DFT results

[HSE06 (relaxed in HSE06)] hole-induced peroxide defect (self-trapped holes, net charge +2) in underdense amorphous InGaZnO4 (4.75 g/cm³), on atoms within a few Å of an O site at the top of the valence band, originally bonded to Ga at 1.85 Å, Zn at 1.99 Å, In at 2.07 Å (remark: a learned potential made the glass; not checked against measurements, and a related check on crystals missed; one site in one model): effective correlation energy U = -0.48 eV
[HSE] Al2O3/GaN(0001) interface with a nearby oxygen vacancy, 1.1 Å into the amorphous Al2O3 from interface 2, the N face, (000-1), of GaN against Al2O3, at a site bonded to 3 Al (remark: one site in one model; the defect moves or rebonds away from this site; this method missed its lab check): defect effective U parameter centered on charge state 0 = 2.35 eV
[DD-PBE0] peroxide-type STH defect (q = +2) in a-InGaZnO (In/Ga/Zn = 1/1/2), on atoms within a few Å of an O site at the top of the valence band, originally bonded to Ga at 1.84 Å, Zn at 1.91 Å, Zn at 1.97 Å (remark: a learned potential made the glass; not checked against measurements, and a related check on crystals missed; a single hole may be bound too weakly; one site in one model): effective correlation energy U = -0.84 eV
[HISS] interstitial O2 molecule in a-InZnO with In:Zn = 1:3, at a site beside a void where it rests at charge 0 as a triplet O2 molecule, with O bonded to Zn at 2.23 Å, and O bonded to In at 2.48 Å (remark: a learned potential made the glass; not checked against measurements, and a related check on crystals missed; one site in one model): effective correlation energy U = 1.11 eV
[HISS] V_Ge near the fully strained Si0.5Ge0.5/Si(001) heterointerface, 0.7 Å into the Si0.5Ge0.5 from interface 1, at a site bonded to 1 Ge + 3 Si (remark: one site in one model; a nearby site is lower; a lower state of another sort isn't counted; includes a wider rearrangement of the stack; the same calculation in HSE06 missed its lab check): defect effective U parameter centered on charge state -1 = 0.28 eV
[r²SCAN] O vacancy near the interface of monoclinic HfO2(001) on amorphous SiO2, 3.4 Å into the monoclinic HfO2 from interface 1, at a site bonded to 3 Hf (remark: one site in one model; a nearby site is lower; a lower state of another sort isn't counted; the same calculation in HSE06 missed its lab check): defect effective U parameter centered on charge state 0 = 1.28 eV
[TASK] interstitial H near the interface of GeO2 on Ge(001), 0.8 Å into the amorphous GeO2 from interface 1, bonded to 1 O at charge +1, bonded to 1 O at charge -1 (remark: one site in one model; includes a wider rearrangement of the stack; the H stays a proton, with its electrons on the stack's own atoms; the same calculation in HSE06 missed its lab check): defect effective U parameter centered on charge state 0 = -0.52 eV
[HISS] O_i in a-In-Ga-O (In:Ga = 2:1), at a site where it rests at charge 0 as a peroxide ion, with O bonded to Ga at 1.90 Å, In at 2.28 Å, and O bonded to Ga at 1.89 Å, In at 2.48 Å (remark: a learned potential made the glass; not checked against measurements, and a related check on crystals missed; a single hole may be bound too weakly; one site in one model; a lower form of another sort isn't counted): effective correlation energy U = -1.27 eV